DFT results

Within DD-PBE0 on HSE06 geometries, Sb substituting for Sn next to Al substituting for Sn in tetragonal rutile SnO2 (charge +1, spin 1/2, about C1 symmetry, nucleus: Sn with 6 O at 2.06 to 2.09 Å, 3.67 Å from the atom with the most spin) (remark: the isotropic part lacks core polarization) is found to have an isotropic component of the tin-119 hyperfine tensor of 21.4 MHz and an anisotropic ¹¹⁹Sn hyperfine coupling constant b (A∥ = a + 2b) of -0.42 MHz.